Calculated properties

Formula, Space group, Case, Method, a-axis lattice constant [Å], Lattice constant c [Å], Crystal density [g/cc], Nearest-neighbor distance averaged over all atoms [Å], Shortest Y–neighbor distance in the first coordination shell [Å], First-shell Y bond distance (max.) [Å]
Y₂LuLaO₆, P3m1, (0001) in-plane biaxial strain of -0.75%, DFT (PBE), 3.684, 11.95, 6.951, 2.291, 2.207, 2.588